Calculated properties

## (010) GaAl2Sb3 surface [#44], d_slab = 6.5 Å
DFT (PBEsol) results
E_vac − E_CBM: 4.58 eV

## (11-20) YScInN3 surface [#156], d_slab = 6.6 Å
DFT (r2SCAN) results
E_vac − E_CBM: 2.69 eV